According to r2SCAN, Mn5Fe3 [R32] (remark: doubtful: the cell and its end members may not have kept one structure) has an energy of mixing from Mn and Fe in the Pm-3n structure of -237.2 meV/atom.